First-principles data

| Formula | Case | Functional | Remark | Result |
|---|---|---|---|---|
| Ru(0001)-(2×2) with 0.25 ML of O in hcp sites | C atom (bonded to O and Ru, and to 3 Ru of the surface; one of 3 alike) of intact adsorbed tricarbonyl(1,3-cyclohexadiene)ruthenium, coverage 0.99 × 10¹⁴ cm⁻² | r²SCAN+rVV10 | - | carbon–oxygen bond length 1.24 Å; carbon–ruthenium bond length 2.00 Å; minimum C–Ru bond distance to the substrate 2.17 Å; d<sub>max</sub>(C–Ru_surf) 2.22 Å; Δz above the uppermost heavy atom of the adsorbate-free surface 0.5 Å |
| isolated neutral Kr–Te diatomic system | lowest state found, E(AB) − E(A) − E(B) | scalar-relativistic ωB97M-V | not checked against measurements | pair potential V(r) at r = 2.2 Å 2.667 eV; pair potential V(r) at r = 2.4 Å 1.489 eV; pair potential V(r) at r = 2.6 Å 1.047 eV; pair potential V(r) at r = 2.8 Å 0.663 eV; pair potential V(r) at r = 3 Å 0.317 eV; pair potential V(r) at r = 3.25 Å 0.105 eV |
| amorphous-phase InGaZnO<sub>4</sub> | Zn atom (bonded to 4 O; 3.88 Å from the defect) at interstitial H (charge +1; as a hydroxyl; nearest metals Zn at 2.2 Å, Ga at 2.4 Å, In at 2.7 Å, Ga at 2.8 Å and In at 2.9 Å) | r²SCAN | not checked against measurements; a learned potential made the glass; without the cell's charged background, about 0.2 eV higher per unit of positive charge; with the core hole its sign may differ | ΔE<sub>B</sub>(Zn 1s, initial state) with respect to the pristine-film Zn average 0.21 eV; initial-state Zn 1s core-level binding energy shift relative to the same atom in the defect-free structure 0.07 eV |
| the reaction CH2CH* → CH2C* + H* on Al-terminated RuAl(100) | - | RPBE//rev-vdW-DF2 | - | E<sub>a</sub> from the adsorbed reactant 1.26 eV |
| a-MoO<sub>3</sub> with 4.1 OH/nm² (Mo native oxide model) | reaction O-H* + MoCl5 → O-MoCl4* + HCl at a full inhibitor layer of ethanol (bound by EtOH + OH* → C2H5O* + H2O; 3.4 per nm²), in-plane cell area 1.46 nm², pressure of the gas 10 Pa | transition-state theory on HSE06-D3(BJ)//r²SCAN+rVV10 | not checked against measurements; from a constrained structure, not a true saddle; one patch of a glass that a learned potential made; the products lie above the transition state; with estimated vibrations | log10 of the surface reaction rate constant relative to the adsorbed state, k in s⁻¹, T = 400 °C 6.3 |
| amorphous indium gallium zinc oxide with an atomic ratio of In:Ga:Zn = 4:1:1 | O atom (bonded to 4 In; 2.98 Å from the defect) at an O vacancy holding one H (charge +1; as H on metal; the missing O was bonded to 3 In and 1 Zn; nearest metals In at 2.0 Å, In at 2.2 Å, Zn at 2.3 Å, In at 2.4 Å and Zn at 3.2 Å) | LAK on r²SCAN geometries | such values missed their lab check; a learned potential made the glass | C_Q(¹⁷O) -1.14 MHz |
| amorphous indium gallium zinc oxide with an atomic ratio of In:Ga:Zn = 4:2:3 | Ga atom (bonded to 4 O at 1.83 to 1.91 Å), pristine structure from quench run 5 | HSE06 on r²SCAN geometries | such values missed their lab check; a learned potential made the glass | ⁷¹Ga quadrupole coupling C_Q (eQV_zz/h) -14.2 MHz |
| Si | Au at a substitutional site paired with an interstitial F atom, total magnetic moment 1 μB for q = +1 and 2 μB for q = 0 | DD-r²SCAN | it has rearranged away from the named sites; the spin is unsure; such values missed their lab check | structural relaxation energy of the q = +1 state from the atomic positions of the q = 0 state 0.10 eV; Huang–Rhys factor for lattice relaxation after the charge-state change 0 → +1, evaluated in charge state +1 8.1; effective harmonic phonon energy of the q = +1 potential energy curve in the +1/0 configuration coordinate diagram 13 meV; structural relaxation energy of the q = 0 state from the atomic positions of the q = +1 state 0.09 eV; Huang–Rhys factor for lattice relaxation after the charge-state change +1 → 0, evaluated in charge state 0 8.1; effective harmonic phonon energy of the q = 0 potential energy curve in the +1/0 configuration coordinate diagram 12 meV |